{"compound": "Mo(110), with half a layer of O in threefold hollows (2×1)", "system": "reaction Ru(dmbd)(CO)3 → C9H9O3Ru* + H* (by C-H scission, on the surface's metal atoms; Ru(dmbd)(CO)3 = tricarbonyl(2,3-dimethylbutadiene)ruthenium), 1.12 nm² cell, gas at 10 Pa", "method": "transition-state theory on rev-vdW-DF2//r²SCAN+rVV10", "remark": "this method missed its lab check on sticking probabilities; includes a rearrangement of the surface", "log10(k/s⁻¹) from the adsorbed state at 250 °C": -2.8}
{"compound": "clean copper (111) surface", "system": "trihydrido(trimethylamine)aluminium adsorbed on a full inhibitor layer of butanethiol (bound by BuSH → C4H9S* + ½ H2; 6.1 per nm²), less one molecule per cell,, slab cell with a surface area of 1.48 nm²", "method": "transition-state theory on optB88-vdW//r²SCAN+rVV10", "remark": "not checked against measurements; it binds more strongly between the inhibitors; rates may be too high at low temperature; with estimated vibrations", "base-10 logarithm of the rate constant for desorption of the intact molecule in s⁻¹ at 150 °C": 11.1, "base-10 logarithm of the rate constant for desorption of the intact molecule in s⁻¹ at 250 °C": 12.1, "base-10 logarithm of the rate constant for desorption of the intact molecule in s⁻¹ at 350 °C": 12.8}
{"compound": "clean tungsten (110) surface", "system": "reaction [C6H6N]* + Si(OH)(OtBu)3 → OH* + [C6H6N]Si(OtBu)3* (Si(OH)(OtBu)3 = tris(tert-butoxy)(hydroxy)silane) at a full inhibitor layer of aniline (bound by aniline → C6H6N* + ½ H2; 2.7 per nm²), 1.48 nm² surface unit cell, gas-phase pressure of 10 Pa", "method": "transition-state theory on r²SCAN+rVV10", "remark": "not checked against measurements; an unconfirmed saddle; the product can fall back, so it assumes a further step that takes 1 s; with estimated vibrations", "log10 of the net turnover frequency in s⁻¹ at 150 °C, neglecting competing reactions": -8.2, "log10 of the net turnover frequency in s⁻¹ at 250 °C, neglecting competing reactions": -9.4, "log10 of the net turnover frequency in s⁻¹ at 350 °C, neglecting competing reactions": -10.6}
{"compound": "bare Ru(0001) versus amorphous Si2N2O with 1.7 NH2, 3.4 OH and 3.4 NH per nm²", "system": "initial uptake of tricarbonyl(2,3-dimethylbutadiene)ruthenium with no inhibitor, under 10 Pa of precursor", "method": "transition-state theory on rev-vdW-DF2//r²SCAN+rVV10 (no better than guessing on published processes)", "remark": "this method missed its lab check on sticking probabilities; first steps on ideal surfaces, not a film's selectivity; one patch of a glass that a learned potential made; the slab has a lower form; this approach missed its lab check on selectivity; uptake on Ru(0001) may be too high", "lg of the substrate-to-substrate uptake rate ratio, Ru(0001) divided by Si2N2O, T = 150 °C": 18.0, "lg of the substrate-to-substrate uptake rate ratio, Ru(0001) divided by Si2N2O, T = 250 °C": 15.6, "lg of the substrate-to-substrate uptake rate ratio, Ru(0001) divided by Si2N2O, T = 350 °C": 14.0}
{"compound": "bare TiC(100)", "system": "reaction RuCp2 → Ru(C5H5)* + C5H5* (RuCp2 = bis(cyclopentadienyl)ruthenium), 1.21 nm² cell, gas at 10 Pa", "method": "transition-state theory on r²SCAN+rVV10", "remark": "this method missed its lab check on sticking probabilities; a lower path may exist; a structure isn't fully relaxed; the path was followed in a higher electronic state; with estimated vibrations", "log10 of the net turnover frequency in s⁻¹ at 150 °C, neglecting competing reactions": -17.4, "log10 of the net turnover frequency in s⁻¹ at 250 °C, neglecting competing reactions": -14.0, "log10 of the net turnover frequency in s⁻¹ at 350 °C, neglecting competing reactions": -11.7, "log10 of the net turnover frequency in s⁻¹ at 450 °C, neglecting competing reactions": -10.1}
{"compound": "bare a-HfO2", "system": "MoO2Cl2 adsorbed on a full inhibitor layer of aniline (bound by aniline → C6H6N* + H*; 1.7 per nm²), less one molecule per cell,, slab cell with a surface area of 1.19 nm²", "method": "transition-state theory on r²SCAN+rVV10", "remark": "not checked against measurements; one patch of a glass that a learned potential made; the reference layer relaxed to a lower form; with estimated vibrations", "Arrhenius activation energy for molecular desorption (400 °C) [eV]": 2.10, "log10 of the prefactor of molecular desorption in s⁻¹ at 400 °C": 17.0, "base-10 logarithm of the rate constant for desorption of the intact molecule in s⁻¹ at 250 °C": -3.2, "base-10 logarithm of the rate constant for desorption of the intact molecule in s⁻¹ at 400 °C": 1.3, "base-10 logarithm of the rate constant for desorption of the intact molecule in s⁻¹ at 550 °C": 4.2}
{"compound": "clean ruthenium (0001) surface", "system": "reaction [C2H5S]* + Hf(NMe2)4 → NMe2* + [C2H5S]Hf(NMe2)3 (Hf(NMe2)4 = tetrakis(dimethylamido)hafnium) at a full inhibitor layer of diethyl disulfide (bound by Et2S2 → 2 C2H5S*; 2.5 per nm²), less one molecule per cell,, slab cell with a surface area of 1.57 nm²", "method": "r²SCAN+rVV10", "remark": "an unconfirmed saddle", "Bader atomic charge of the Ru atom taking part in the reaction, at the transition state [e]": 0.16, "Bader atomic charge of the S atom taking part in the reaction, at the transition state [e]": -0.56, "Bader atomic charge of the Hf atom taking part in the reaction, at the transition state [e]": 2.35, "Bader atomic charge of the N atom taking part in the reaction, at the transition state [e]": -1.13}
{"compound": "amorphous Al2O3 film surface with an areal OH density of 7.2/nm²", "system": "reaction [C6H5FN]* + MoCl5 → Cl* + [C6H5FN]MoCl4 at a full inhibitor layer of FC6H4NH2 (bound by FC6H4NH2 + OH* → C6H5NF* + H2O; 3.6 per nm²), slab cell with a surface area of 1.11 nm²", "method": "r²SCAN+rVV10", "remark": "not checked against measurements; from a constrained structure, not a true saddle; one patch of a glass that a learned potential made; the adsorbed precursor is ionized, so this holds only at about one per cell; the constraint may raise the top; the slab has a lower form", "E_a from the adsorbed state [eV]": 1.63}
{"compound": "clean cobalt (0001) surface", "system": "reaction Ru(acac)3 → Ru(acac)2* + acac* (Ru(acac)3 = tris(acetylacetonato)ruthenium), 1.47 nm² surface unit cell, gas-phase pressure of 10 Pa", "method": "transition-state theory on optB88-vdW//r²SCAN+rVV10", "remark": "r2SCAN+rVV10 missed its lab check on sticking probabilities; from a constrained structure, not a true saddle; with estimated vibrations", "log k_b (base 10, backward reaction, s⁻¹) at 250 °C": 4.0}
{"compound": "bare (100) face of TiN", "system": "reaction Ru(tmm)(CO)3 → Ru(tmm)(CO)2* + CO* (Ru(tmm)(CO)3 = tricarbonyl(trimethylenemethane)ruthenium) at a full inhibitor layer of butylsilane (bound by SiH3(nBu) → SiC4H11* + ½ H2; 5.6 per nm²), slab cell with a surface area of 1.78 nm²", "method": "rev-vdW-DF2//r²SCAN+rVV10", "remark": "not checked against measurements; from a constrained structure, not a true saddle", "saddle-point energy relative to the isolated reactants [eV]": 5.60, "ΔE_TS, inhibited minus uninhibited surface, each at its best site [eV]": 5.90}
{"compound": "(2×1)-reconstructed Si0.5Ge0.5(100) with each dimer atom capped by one H", "system": "reaction Ru(dmbd)(CO)3 → Ru(dmbd)(CO)2* + CO (Ru(dmbd)(CO)3 = tricarbonyl(2,3-dimethylbutadiene)ruthenium), slab cell with a surface area of 1.22 nm²", "method": "r²SCAN+rVV10", "remark": "this method missed its lab check on barriers; one random arrangement of the alloy", "E_a from the adsorbed state [eV]": 1.63, "saddle-point energy relative to the isolated reactants [eV]": 1.06}
{"compound": "amorphous RuO2 film on Ru(0001) bearing 3.8 OH/nm² (model of the native oxide on Ru)", "system": "reaction O-H* + Ru(EtCp)2 → O-Ru(EtCp)* + EtCpH (Ru(EtCp)2 = bis(ethylcyclopentadienyl)ruthenium) at a full inhibitor layer of bis(dimethylamino)dimethylsilane (bound by SiMe2(NMe2)2 + H* → SiC4H12N* + C2H7N; 1.9 per nm²), less one molecule per cell,, 1.57 nm² surface unit cell, gas-phase pressure of 10 Pa", "method": "transition-state theory on rev-vdW-DF2//r²SCAN+rVV10", "remark": "not checked against measurements; its electronic state is in doubt; one patch of a glass that a learned potential made; with estimated vibrations", "activation energy for reaction out of the adsorbed state from the Arrhenius equation at 250 °C [eV]": 1.59, "log10(k/s⁻¹) from the adsorbed state at 250 °C": -2.7, "log k_b (base 10, backward reaction, s⁻¹) at 250 °C": 10.0, "log10 of the reaction probability at 250 °C": -14.0}